## triclinic C$_{12}$H$_{16}$ClN$_3$O$_2$S (P$\bar{1}$)
r2SCAN+rVV10 results
density of states effective mass for electrons: 4.7 m_e
effective density of states for electrons at T = 300 K: 2.6e+20 cm^-3
gap to the next-higher conduction band: 0.08 eV
valence-band hole effective mass: 2.9 m_e
m$_{dh}$*: 3.4 m_e
effective density of states in the valence band at 300 K: 1.6e+20 cm^-3

## monoclinic GaPb$_3$Cl$_7$ (C2/m)
r2SCAN+rVV10 shifted to the HSE06 gap results
direct optical absorption onset E$_{onset}$ at 1 μm⁻¹: 4.34 eV
calculated absorption onset energy minus bandgap: 0.35 eV
direct optical absorption onset E$_{onset}$ at 10 μm⁻¹: 4.62 eV
direct-transition absorption coefficient α(589 nm): 0.00 per μm
maximum theoretical PV efficiency for a 0.5-micrometer-thick absorber (direct absorption only): 0.0 %

## monoclinic Sn$_2$RhY$_2$ (C2/m)
r2SCAN results
real part of the dielectric constant at a wavelength of 633 nm: 3.8
imaginary relative permittivity (2nk) at 633 nm: 16

## trigonal Ti$_3$HfAs$_2$P$_2$ (P3m1)
r2SCAN results
unscreened Drude plasma frequency ħω_p: 2.64 eV
minimum unscreened plasma energy over polarizations: 2.01 eV
energy of the lowest plasmon mode: 19.63 eV
solar energy absorption of an opaque layer: 47 %
visible light transmittance of a 10 nm film: 27 %
width of the hyperbolic frequency range: 0.00 eV

## GaSnBi2 (P4/mmm)
r2SCAN+rVV10 results
ε″ (interband, 3 eV): 14
ε″ (interband, 5 eV): 2.2

## orthorhombic CaSr (Pmma)
r2SCAN results
formation energy per atom: -0.01 eV atom⁻¹

## ThCr2Si2-type Co$_2$PrSi$_2$
r2SCAN results
mean Bader effective charge Q$_B$ of Pr: 1.56 e
mean Bader effective charge Q$_B$ of Co: -0.54 e
mean Bader effective charge Q$_B$ of Si: -0.24 e

## tetragonal Pd$_9$ZrY$_2$ (P4/mmm)
r2SCAN results
unscreened Drude plasma frequency ħω_p: 4.11 eV
energy of the lowest plasmon mode: 9.37 eV
solar energy absorption of an opaque layer: 49 %
visible light transmittance of a 10 nm film: 12 %
width of the hyperbolic frequency range: 0.00 eV
average interband dielectric loss factor ε″ over the 800–2500 nm band: 5.3